formula & space group & theory & reaction energy for F$_2$ evolution [eV per molecule] & mass loss as F$_2$ in the first decomposition step [%] \\
\hline
α-AgF$_2$ & - & DFT-r2SCAN & 3.31 & 8.7 \\
cryolite-type Na$_3$CrF$_6$ & - & r2SCAN+U & 8.71 & 24.3 \\
EuAgF$_4$ & I4$_1$/amd & DFT-r2SCAN & 4.23 & 1.7 \\